DFT results

Within HSE06 hybrid DFT, Sr_Ta in B-Ta2O5 is found to have a distance from the Sr atom to its nearest neighbour, O (charge -3) of 2.24 Å and a displacement of the Sr atom from the lattice site (charge -3) of 0.17 Å.

Within HSE06 hybrid DFT, Sr_Ti in anatase TiO2 in I41/amd, #141 is found to have a distance from the Sr atom to its nearest neighbour, O (charge 0) of 2.24 Å, a displacement of the Sr atom from the lattice site (charge 0) of 0.58 Å, a distance from the Sr atom to its nearest neighbour, O (charge -2) of 2.22 Å and a displacement of the Sr atom from the lattice site (charge -2) of 0.01 Å.

Sr_Hf in ferroelectric orthorhombic HfO2 was studied in r2SCAN meta-GGA, where its distance from the Sr atom to its nearest neighbour, O (charge +2) equals 2.37 Å, its displacement of the Sr atom from the lattice site (charge +2) equals 0.56 Å, its distance from the Sr atom to its nearest neighbour, O (charge -1) equals 2.31 Å and its displacement of the Sr atom from the lattice site (charge -1) equals 0.15 Å.